Sr6Sb2AsP in P21/c / r2SCAN+rVV10 / formation energy: -1.3 eV/atom
CaY2SnN in P4/mmm / r²SCAN / states at the Fermi level per eV per atom of its element (Ca 3d): 0.26 / states at the Fermi level per eV per atom of its element (Y 4d): 0.74 / states at the Fermi level per eV per atom of its element (Sn 5s): 0.008 / states at the Fermi level per eV per atom of its element (Sn 5p): 0.082 / states at the Fermi level per eV per atom of its element (N 2p): 0.038
Zr2PtGa3 in Fmmm / r²SCAN / magnetisation: 0.021 T / spin polarisation at Fermi level: 11 %
Ba<sub>2</sub>CuGa in P2<sub>1</sub>/m, No. 11 / r²SCAN / interband ε2 (0.5 eV): 47 / interband ε2 (0.75 eV): 30 / interband ε2 (1 eV): 19 / interband ε2 (1.25 eV): 16 / interband ε2 (1.5 eV): 17 / interband ε2 (2 eV): 16
YIrPdSi<sub>2</sub> in I-4m2, No. 119 / r²SCAN / formation energy: -1.0 eV/atom
BaScAsH<sub>2</sub> in Cmcm, No. 63 / r²SCAN / hole mass (along c): 0.048 m_e / hole mass (along a): 0.29 m_e / hole mass (along b): 10 m_e
Li<sub>8</sub>GeO<sub>6</sub> in P6<sub>3</sub>cm, No. 185 / r²SCAN / field gradient Vzz (Ge): 4.17 ×10²¹ V/m² / field gradient's asymmetry (Ge): 0.00 / quadrupole coupling size (Ge): 19.8 MHz / highest NQR line (Ge): 3.29 MHz
Li<sub>3</sub>Pa<sub>3</sub>HfSe<sub>8</sub> in R-3m, No. 166 / r²SCAN / sizes of spin moments (with spin-orbit coupling, Pa): 1.18 μB / sizes of spin moments (with spin-orbit coupling, Hf): 0.19 μB